According to r2SCAN on r2SCAN+rVV10 geometries, a surface Ni atom (bonded to 4 Si, and to N of the adsorbate; 0.4 Å above the adsorbate-free surface's top heavy atom) beside intact adsorbed Hf(NEtMe)4 on bare (010) surface of NiSi (space group Pnma, b < a and b < c) (adsorption density 0.44 nm⁻²) (remark: the thin slab distorts; the surface is metastable, as it has a lower form) has an atoms-in-molecules (AIM) charge on Ni in the ground state of -0.35 e and a final-state partial charge on Ni from Bader analysis, including the charge of the core hole of -0.01 e.